Formula	Space group	Theory	Result
platinum lead telluride (Pt$_{3}$Pb$_{2}$Te$_{2}$)	Pmmn	G0W0@r2SCAN	τ$_{e}$ at 2 eV (G₀W₀) 7.9 fs; electron inelastic mean free path λ at 2 eV in the G0W0 approximation 3.7 nm; electron inelastic mean free path λ at 5 eV in the G0W0 approximation 1.3 nm; τ$_{h}$ at 2 eV (G₀W₀) 7.9 fs; hole IMFP at 2 eV (G0W0) 1.39 nm
Ag$_{2}$ZnSiTe$_{4}$	I$\bar{4}$	r2SCAN	atomic volume 29.9 A^3/atom
quadruple perovskite TmCu3Fe4O12	Im-3	r2SCAN	E$_{form}$ -1.59 eV/atom
FeGa4	Im-3m	r2SCAN	G 55 GPa; elastic modulus 138 GPa
ordered SrZr$_{0.75}$Ti$_{0.25}$O$_{3}$	P4/mmm	r2SCAN	ρ 5.23 g/cm³; E$_{compound}$ − E$_{competing}$ phases 55 meV/atom; cohesive energy 6.65 eV/atom
silver tin fluoride (AgSnF$_{6}$)	P$\bar{1}$	r2SCAN	G 14 GPa; elastic modulus 35 GPa
Ca3Ga2N4	C2/c	HSE06	computed band gap 3.18 eV
MgGa$_{2}$GeN$_{4}$	Pmn2$_{1}$	evGW0 from r2SCAN	smallest direct gap from eigenvalue self-consistent GW0 4.16 eV